DFT results

At the r2SCAN+rVV10 level, hydroxylated (001)-oriented monoclinic HfO2 with 7.6 bridging OH nm⁻², plus 0.9 adsorbed HCl nm⁻² (1.05 nm² slab cell) shows a pre-modification mean Bader charge of surface Hf that becomes bonded to 1 added Cl of 2.69 e, a mean QTAIM (Bader) atomic charge of surface Hf in the modified surface, 1 added Cl attached of 2.72 e, a dbb(Hf–O), mean over intact back bonds, before modification, surface Hf bonded to 1 added Cl of 2.093 Å and a ⟨d(Hf–O)⟩ of the intact back bonds after modification for surface Hf bonded to 1 of the added Cl atoms of 2.130 Å.
At the r2SCAN+rVV10 level, Si(111)-H surface (one H on each top Si atom) at an adsorbed HCl coverage of 1.7 per nm² (1.15 nm² slab cell) (remark: a rebuilt layer, which a real surface needn't reach) shows a pre-modification mean Bader charge of surface Si that becomes bonded to 1 added Cl of 0.67 e, a mean QTAIM (Bader) atomic charge of surface Si in the modified surface, 1 added Cl attached of 0.56 e, an initial mean bond distance to back-bonded Si neighbours, intact bonds, for surface Si that takes up 1 added Cl of 2.346 Å and a mean bond distance from surface Si carrying 1 added Cl to its back-bonded Si neighbours, intact bonds, after modification of 2.340 Å.
At the r2SCAN+rVV10 level, α-cristobalite SiO2(101) with 4.9 single silanols per nm², after adsorbing 1.2 HF per nm² (1.63 nm² cell) shows a pre-modification mean Bader charge of surface Si that becomes bonded to 1 added F of 3.35 e, a mean QTAIM (Bader) atomic charge of surface Si in the modified surface, 1 added F attached of 3.37 e, a dbb(Si–O), mean over intact back bonds, before modification, surface Si bonded to 1 added F of 1.617 Å and a ⟨d(Si–O)⟩ of the intact back bonds after modification for surface Si bonded to 1 of the added F atoms of 1.605 Å.
At the r2SCAN+rVV10 level, monolayer MoS2, after replacing 2.9 S per nm² by 2 O each (1.40 nm² cell) (remark: a rebuilt layer, which a real surface needn't reach; this coverage is unstable against its neighbours, or a lower structure was missed) shows a mean net Bader charge before modification, lifted surface Mo atoms bonded to 4 added O atoms of 1.33 e and a mean net Bader charge after modification, lifted surface Mo atoms bonded to 4 added O atoms of 2.38 e.